Crystal, Case, Theory, Remark, Result
gaseous tetraethoxysilane (Si(OEt)4), "C atom (bonded to 2 H, O and C; one of 4 alike), isolated molecule", r2SCAN+rVV10, -, length of the C–H bond 1.09 Å; length of the C–O bond 1.43 Å; bond length d(C-C) 1.51 Å
bare Pt(111) slab, "reaction Ru(dmbd)(CO)3 → Ru(dmbd)(CO)2* + CO* (Ru(dmbd)(CO)3 = tricarbonyl(2,3-dimethylbutadiene)ruthenium), 1.07 nm² cell", rev-vdW-DF2//r2SCAN+rVV10, r2SCAN+rVV10 missed its lab check on barriers; its electronic state is in doubt; the adsorbed molecule has a nearly broken bond, surface reaction barrier starting from the adsorbed state 0.17 eV
Si4O5N2 glass, "one CO2 molecule, at one cell's lowest site, centred 2.72 Å from the nearest atom of the undisturbed glass, closest contact C to O 2.74 Å, at rest", r2SCAN+rVV10, "a learned potential made the glass; for the intact gas, which may also react with the glass", molecular Bader charge -0.03 e; bond length (maximum over the molecule's bonds) 1.172 Å; greatest distance moved by any atom of the glass 0.06 Å; strain energy stored in the glass 0.02 eV
"(100) silicon substrate, originally bare with buckled dimers in a p(2×2) pattern, that has taken up 8.5 × 10¹⁴ Cl atoms cm⁻²", "recoil ejection of SiCl3 from the surface, kick along the outward normal to the group SiCl3 as a whole, which has 1 Si-Si bond to the surface and whose Si lies 1.35 Å below the highest atom, 1.18 nm² cell at 0 K, one trajectory after a recoil of 3.378 eV", r2SCAN molecular dynamics, "may be off, as the trajectory didn't conserve energy well", "max. SiCl3 restoring force 2.00 eV/Å; distance risen by the SiCl3 when the restoring force peaks 1.31 Å; polar angle of the SiCl3 flight direction upon escape from the surface 40 deg; in-plane centre-of-mass kinetic energy of the SiCl3 group as it comes free 0.02 eV; internal kinetic energy E_kin,int of SiCl3 on clearing the surface 0.06 eV; Ek(slab) when the SiCl3 gets clear of the surface 0.50 eV"